Calculated properties

[PBE0] BiNa6Sb (P-6m2, no. 187), ε = +2% along [0001], all other strain components zero: calculated band gap Eg = 1.12 eV
[DFT (PBE)] Br2ClCsSc (P4/mmm, no. 123): calculated band gap Eg = 0.00 eV
[r2SCAN meta-GGA] sinoite (disilicon dinitride oxide): calculated band gap Eg = 5.63 eV
[DFT-LDA] Ba2Hf3O9Sr (P4/mmm, no. 123): calculated band gap Eg = 3.60 eV